formula  space group  case  functional  result
Zn8TeSe7  F-43m  -  HSE  calculated band gap with SOC 1.87 eV; crystal density 5.23 g/cm³; E_hull (compound itself excluded from the hull) 13 meV per atom
calcium oxide (CaO3)  #41  (010) face  r²SCAN  surface energy σ 0.67 J/m^2